DFT results

| Crystal | Method | Remark | Result |
|---|---|---|---|
| elementary step CH₃C(C)CHC(C)CH₃* + * → CH₃C(C)CHC(C)CH₂* + H* on Ru(0001) | harmonic transition-state theory on optB88-vdW//rev-vdW-DF2 | the same calculation in rev-vdW-DF2 missed its lab check on barriers | log10 k_fwd (s⁻¹) at 200 °C 2.4; log10 k_fwd (s⁻¹) at 300 °C 4.2; log10 k_fwd (s⁻¹) at 400 °C 5.5; log10 of the reverse rate coefficient in s⁻¹ per surface site at 300 °C, for unit coverages of the reacting species 5.4 |
| reaction Ti(N(CH3)2)* → Ti(CH3NCH2)* + H* on N/Ti-terminated TiN(100) | harmonic transition-state theory on rev-vdW-DF2 | this method missed its lab check on barriers; the barrier may be too low, as DFT didn't follow the whole path | log10 k_fwd (s⁻¹) at 200 °C 8.0; log10 k_fwd (s⁻¹) at 300 °C 8.9; log10 k_fwd (s⁻¹) at 400 °C 9.5 |